Compound, Symmetry, Theory, Shear modulus [GPa], Young's modulus [GPa], Poisson ratio, Density [g/cm³], Hydrostatic bulk modulus [GPa], Universal anisotropy index
Cd3SiO5, P4/nmm, r2SCAN meta-GGA, 44.7, 121, 0.36, 6.35, 139, 0.52
MnRh₂Cu, #123, r2SCAN meta-GGA, 77.4, 204, 0.32, 10.2, 189, 2.2
NiRhAs6, C2/m, r2SCAN meta-GGA, 67.1, 168, 0.25, 6.79, 114, 0.07
Sc₂Zn₃Ge₃, #47, r2SCAN meta-GGA, 39.1, 102, 0.31, 6.28, 87.5, 0.54